{"formula": "amorphous In-Ga oxide (In:Ga = 1:5)", "case": "O atom (neighbours Ga at 1.87 Å (which has 4 O), Ga at 1.94 Å (5 O), Ga at 1.96 Å (5 O)), defect-free, quenched sample 7, 1 eV broadening, energy scale calibrated to ZnO's measured peak", "xc": "r2SCAN with half a core hole", "remark": "not checked against measurements; a learned potential made the glass", "O K-edge XANES peak height (absolute cross section, peak 1 of 3) [Mb]": 1.17, "O K-edge absorption cross section at the 2nd of 3 peaks [Mb]": 1.00, "O K-edge NEXAFS cross section at the 3rd of 3 maxima [Mb]": 0.90}